formula; space group; system; method; remark; result
monoclinic hafnium oxide; -; In(Hf)–F(O) center, global-minimum configuration found for each charge state; HSEsol; not checked against measurements; "Ω_rel at q = 0 3.0 Å3; dE_f/dε for biaxial strain in the (001) plane, tension positive, q = 0 -44 meV/%; strain coefficient of the formation energy for uniaxial stress along [100], tension positive, charge state q = 0 -21 meV/%"
sapphire (alumina); -; Mg(Al)–C(O) center, global-minimum configuration found for each charge state; r2SCAN; not checked against measurements; "relaxation volume in charge state -1 with the Fermi level at the valence band maximum 9.9 Å3; V_rel (q = -1, E_F = CBM) 2.0 Å3"
4H-silicon carbide; -; F(i)–Va(Si) center, global-minimum configuration found for each charge state; HSE06; "the spin is unsure; not checked against measurements"; "Ω_rel at q = 0 7.4 Å3; dE_f/dε for biaxial strain in the (001) plane, tension positive, q = 0 -163 meV/%; strain coefficient of the formation energy for uniaxial stress along [100], tension positive, charge state q = 0 -65 meV/%"
wurtzite gallium nitride; P63mc, no. 186; Ca(Ga)–As(N) center, global-minimum configuration found for each charge state; HSE06; not checked against measurements; "relaxation volume in charge state +1 with the Fermi level at the valence band maximum 26.2 Å3; V_rel (q = +1, E_F = CBM) 32.3 Å3; dE_f/dε_∥ ((001) biaxial strain, tension positive, charge state +1, E_F = E_VBM) -463 meV/%; rate of change of the formation energy with uniaxial-stress tensile strain along [100], q = +1, Fermi energy at the valence band edge, lowest value over orientations -251 meV/%; maximum strain derivative of the defect formation energy over orientations, uniaxial tension along [100], charge state +1, Fermi level at the VBM -31 meV/%"